Simulation summary

Calculations on Pt2TlSe3 (No. 164) with perturbation theory (r2SCAN) yield an electronic relative permittivity εel provided to AMSET of 19.5.

With perturbation theory (r2SCAN), we obtain for NbKSe2 (No. 194) an electronic relative permittivity εel provided to AMSET of 11.0.

Calculations on CuSe3Br (Pmna) with perturbation theory (r2SCAN) yield an electronic relative permittivity εel provided to AMSET of 7.5.

With perturbation theory (r2SCAN), we obtain for chalcopyrite zinc germanium diphosphide (No. 122) (temperature: 300, bands: hse06, carriers: holes, doping: 19) an electronic relative permittivity εel provided to AMSET of 10.6.

Calculations on Zn2Hg2Te3Se (No. 5) with perturbation theory (r2SCAN) yield an electronic relative permittivity εel provided to AMSET of 10.1.

With perturbation theory (r2SCAN), we obtain for ZnMgSeS (No. 156) an electronic relative permittivity εel provided to AMSET of 4.9.

Calculations on Ta2Pd3Se8 (Pbam) with perturbation theory (r2SCAN) yield an electronic relative permittivity εel provided to AMSET of 13.0.

Calculations on YWB4 (Pbam) with perturbation theory (r2SCAN) yield an electronic relative permittivity εel provided to AMSET of 29.1.

With perturbation theory (r2SCAN), we obtain for SnCa3Se4 (No. 166) (temperature: 600, bands: hse06, carriers: electrons, doping: 19) an electronic relative permittivity εel provided to AMSET of 6.7.

With perturbation theory (r2SCAN+U), we obtain for wolframite-type magnesium wolframate an electronic relative permittivity εel provided to AMSET of 4.1.

With perturbation theory (r2SCAN), we obtain for BaCu2SnS4 (barium copper tin sulfide) (No. 152) an electronic relative permittivity εel provided to AMSET of 7.8.

Calculations on Al2Cu2Te3Se (No. 5) with perturbation theory (r2SCAN) yield an electronic relative permittivity εel provided to AMSET of 8.2.

Calculations on WZn2O4 (No. 15) with perturbation theory (r2SCAN+U) yield an electronic relative permittivity εel provided to AMSET of 6.3.

Calculations on NbSe2Br2 (No. 2) with perturbation theory (r2SCAN) yield an electronic relative permittivity εel provided to AMSET of 6.1.

Calculations on PaLaS4 (No. 166) with perturbation theory (r2SCAN) yield an electronic relative permittivity εel provided to AMSET of 8.7.

With perturbation theory (r2SCAN), we obtain for MgCu2GeTe4 (No. 121) an electronic relative permittivity εel provided to AMSET of 12.4.

Calculations on ScY3O6 (No. 146) (temperature: 600, bands: hse06, carriers: holes, doping: 19) with perturbation theory (r2SCAN) yield an electronic relative permittivity εel provided to AMSET of 4.0.

With perturbation theory (r2SCAN), we obtain for rhombohedral tetraaluminium tricarbide (No. 166) an electronic relative permittivity εel provided to AMSET of 7.2.

With perturbation theory (r2SCAN), we obtain for BaSe2S (No. 4) (temperature: 900, bands: hse06, carriers: electrons, doping: 19) an electronic relative permittivity εel provided to AMSET of 6.5.

With perturbation theory (r2SCAN), we obtain for SrLiSb (No. 62) an electronic relative permittivity εel provided to AMSET of 8.5.

Calculations on chalcopyrite LiGaTe2 (I-42d) with perturbation theory (r2SCAN) yield an electronic relative permittivity εel provided to AMSET of 6.6.

With perturbation theory (r2SCAN+U), we obtain for tetragonal PbTiO3 (P4mm) an electronic relative permittivity εel provided to AMSET of 5.9.

Calculations on GaAgTeSe (No. 24) with perturbation theory (r2SCAN) yield an electronic relative permittivity εel provided to AMSET of 8.8.

With perturbation theory (r2SCAN), we obtain for YNbO8Se2 (No. 14) an electronic relative permittivity εel provided to AMSET of 3.1.